[DFT (r2SCAN)] RuGe₂ (C2/m, No. 12): Pugh's ductility index (B/G) = 1.51, speed of longitudinal sound waves = 5.76 km s⁻¹, transverse sound velocity = 3.41 km s⁻¹, vm = 3.78 km s⁻¹, Debye temperature θD = 446 K, minimum lattice thermal conductivity = 1.1 W/m·K